| compound | system | method | remark | result |
|---|---|---|---|---|
| the gas-phase reaction ZnH(NMe2) → ZnH + NMe2 | - | ωB97M-V//PBE0-D3(BJ) | not checked against measurements | bond dissociation enthalpy at 298 K 289.9 kJ/mol; Gibbs energy of reaction at 298 K and 1 bar 242 kJ/mol; Gibbs energy of reaction at 500 K and 1 bar 210 kJ/mol; Gibbs energy of reaction at 700 K and 1 bar 178 kJ/mol |
| first transition state in the aqueous cleavage of the Si-Si bond of SiH2-SiH2 in the ring SiH2(SiH2)3 (a cluster model of amorphous silicon) by HF2⁻ | 3 further explicit waters, etchant at 1 mol/L, associative path; at this point: Si-F forms | ωB97M-V/SMD//B3LYP-D4 | - | Si-Si Wiberg bond order (bond to the leaving group) 0.97; intrinsic atomic orbital charge on the central Si 0.39 e; intrinsic atomic orbital charge on the leaving Si 0.18 e; Si-F Wiberg bond order (forming bond) 0.16 |